Computed values

Compound, Space group, System, Method, Remark, Result
α-Ga2O3, -, Ag interstitial (Ag(i)), r²SCAN with HSE06 band edges, a lower state may be missing; a charge may not be stable; the carriers may be the host's own; the guest may have taken a host atom's site, most positive thermodynamically stable charge state 5 e
sphalerite (ZnS), -, Mg interstitial (Mg(i)), r²SCAN with HSE06 band edges, a lower state may be missing; a further charge may be stable, most positive thermodynamically stable charge state 2 e; minimum stable charge state 1 e
rock-salt PbSe, -, substitutional Au on the Pb site (AuPb), r²SCAN+rVV10 with HSE06 band edges, this method missed its lab check, most positive thermodynamically stable charge state 0.00 e; minimum stable charge state -1 e
α-quartz GeO2, P3121, interstitial Ni, r²SCAN with HSE06 band edges, a lower state may be missing; a charge may not be stable; the carriers may be the host's own, most positive thermodynamically stable charge state 3 e
sphalerite ZnTe, -, Ag interstitial (Ag(i)), r²SCAN+rVV10 with HSE06 band edges, a lower state may be missing, most positive thermodynamically stable charge state 1 e
ordered Ga0.75Al0.25P, "P-43m, no. 215", "Mo interstitial (Mo(i)), ordered phase of the alloy", HSE06, a lower state may be missing; a further charge may be stable; this method missed its lab check, most positive thermodynamically stable charge state 2 e; minimum stable charge state 0.00 e
ordered AlSb0.125As0.875, "F-43m, no. 216", "Ag interstitial (Ag(i)), ordered phase of the alloy", r²SCAN with HSE06 band edges, a lower state may be missing, most positive thermodynamically stable charge state 1 e; minimum stable charge state 0.00 e
ZrSiO4, "I41/amd, no. 141", substitutional Mo on the Zr site (MoZr), HSE06, -, most positive thermodynamically stable charge state 2 e
ordered Mg0.5Zn0.5Se, "P-4m2, no. 115", "substitutional H on the Se site (HSe), ordered phase of the alloy", r²SCAN+rVV10 with HSE06 band edges, this method missed its lab check, most positive thermodynamically stable charge state 1 e; minimum stable charge state -1 e
antimonselite (Sb2Se3), -, "substitutional Zr on the Sb site (ZrSb), Wyckoff position 4c, coordinated by 5 Se at an average distance of 2.84 Å", DD-RSH-CAM, this method missed its lab check, most positive thermodynamically stable charge state 1 e; minimum stable charge state -1 e
cubic AlSb, -, substitutional Ag on the Al site (AgAl), HSE06, a further charge may be stable, most positive thermodynamically stable charge state 0.00 e; minimum stable charge state -2 e
ordered Mg0.125Zn0.875Se, "F-43m, no. 216", "substitutional Pb on the Mg site (PbMg), ordered phase of the alloy", DD-RSH-CAM, a further charge may be stable, most positive thermodynamically stable charge state 2 e; minimum stable charge state 0.00 e